We ran r2SCAN on Zn4Ge5P6Te [F-43m] and found that its modulus of rigidity (G) is 49 GPa and its tensile modulus is 120 GPa.
We ran r2SCAN on Mo2Be3Si [P4332] and found that its modulus of rigidity (G) is 151 GPa and its tensile modulus is 368 GPa.
When rubidium lead oxide (Rb2Pb2O3) [I2_13] is calculated with r2SCAN, the modulus of rigidity (G) is 12 GPa and the tensile modulus is 32 GPa.
When nickel vanadium fluoride (NiV2F12) [R-3] is calculated with r²SCAN+U+rVV10, the modulus of rigidity (G) is 18 GPa and the tensile modulus is 44 GPa.